Calculated properties

| Compound | Space group | Functional | Distance between the nearest titanium and oxygen atoms [angstrom] | Closest curium–oxygen separation [angstrom] | Distance between the nearest titanium and selenium atoms [angstrom] | Closest curium–selenium separation [angstrom] |
|---|---|---|---|---|---|---|
| Cm4TiO4Se4 | C2/m | r2SCAN | 1.90 | 2.30 | 2.65 | 3.06 |